We ran r2SCAN meta-GGA on an O atom (neighbours In at 2.06 Å (which has 6 O), In at 2.14 Å (5 O), In at 2.16 Å (6 O), In at 2.42 Å (6 O)) in low-density amorphous InGaZnO4 (5.53 g/cm³) (defect-free quenched configuration #4) (remark: not checked against measurements; a learned potential made the glass) and found that its initial-state chemical shift of the O 1s binding energy from its mean in the defect-free film is -0.07 eV.